DFT results

a gallium vacancy near the interface of an Al₂O₃ layer on the Ga-terminated GaAs(001) surface (9.0 Å into the GaAs from interface 2, the lower cation-terminated (001) face of GaAs against Al2O3, at a site bonded to 4 As) was studied in r2SCAN (remark: one site in one model; a metastable level in HSE06; the same calculation in HSE06 missed its lab check), where its transition level above valence band of GaAs (-1/-2) equals 0.21 eV.